Calculated properties

At the DFT (PBEsol) level, the Mg$_{Sr}^{0}$ defect in SrMgPd$_5$P$_2$ (space group #123) (cell size N$_{atoms}$ = 36) shows a DOS near E$_F$ (about ±0.4 eV) of 0.334 states/eV per atom.